{"compound": "YPt2Si", "space_group": "Pnma", "system": "(100) surface, 10.9 Å film", "method": "MACE-MPA-0 (machine-learned potential)", "specific surface energy [J m-2]": 1.61}
{"compound": "Pd6Au5In(0 0 1)", "space_group": "Immm", "system": "18.7 Å thick layer", "method": "HSE06 hybrid DFT", "remark": "doubtful: it includes the strain energy of another functional's geometry", "specific surface energy [J m-2]": 1.21}
{"compound": "K5H3F2", "space_group": "C2/m", "system": "(010) surface, 3.8 Å film", "method": "SevenNet-l3i5 (machine-learned potential)", "specific surface energy [J m-2]": 0.31}
{"compound": "SmZn2Al2", "space_group": "I4/mmm", "system": "(100) surface, 4.1 Å film", "method": "DFT (PBEsol)", "remark": "not the ground state", "specific surface energy [J m-2]": 1.26}
{"compound": "Nb2W2Mo", "space_group": "Fmm2", "system": "(110) surface, 9.1 Å film", "method": "vdW-DF3-opt2", "remark": "doubtful: it includes the strain energy of another functional's geometry", "specific surface energy [J m-2]": 3.22}
{"compound": "Rb2HgGeSe4(0 0 1)", "space_group": "I-42m", "system": "13.8 Å thick layer", "method": "DFT (PBEsol)", "specific surface energy [J m-2]": 0.60}
{"compound": "Ga2AlB2As5(0 1 0)", "space_group": "Cm", "system": "5.6 Å thick layer", "method": "HSE06 hybrid DFT", "specific surface energy [J m-2]": 0.80}
{"compound": "Nb2Se(1 0 0)", "space_group": "C2/m", "system": "6.9 Å thick layer", "method": "r2SCAN meta-GGA", "specific surface energy [J m-2]": 1.00}